DFT results

the 180° domain wall on (10-10) in wurtzite SiC (the zigzag inversion boundary IDB*, at +2% biaxial strain across the polar axis) was studied in r2SCAN+rVV10, where its mean bond length of Si (inside a domain) equals 1.908 Å, its mean bond length of Si (at the wall) equals 1.901 Å and its mean bond length of Si (at the moving wall's transition state) equals 1.891 Å.